First-principles data

N on O's site with added H near the interface of amorphous HfO2 on amorphous InGa3Zn2O8, 6.4 Å into the amorphous InGa3Zn2O8 from interface 1 / DFT-r2SCAN (remark: one site in one model; the passivant doesn't stay bonded at the defect; not checked against measurements) / H dissociation energy to interstitial H 4.9 Å into a-InGa3Zn2O8, EF at mid-gap of a-InGa3Zn2O8 0.62 eV / hydrogen binding energy with respect to interstitial H 4.9 Å into amorphous InGa3Zn2O8 (positive = bound), Fermi level at the conduction-band minimum of amorphous InGa3Zn2O8 0.74 eV